First-principles data

OSn (#29) by SCAN+rVV10 => lowest photon energy hν with α ≥ 10 μm⁻¹ 2.855 eV, 589 nm reflectivity 24.13 %, n at 589 nm 2.931, extinction coefficient κ (λ = 589 nm) 0.000, n at 193 nm 1.526, extinction coefficient κ (λ = 193 nm) 1.260 [expt.: OSn (P4/nmm): refractive index = 2.78 (at 589 nm)]
O9Pb2SnTi3 (#65) by r²SCAN => lowest photon energy hν with α ≥ 10 μm⁻¹ 3.027 eV, 589 nm reflectivity 25.78 %, n at 589 nm 3.063, extinction coefficient κ (λ = 589 nm) 0.018, n at 193 nm 2.138, extinction coefficient κ (λ = 193 nm) 2.022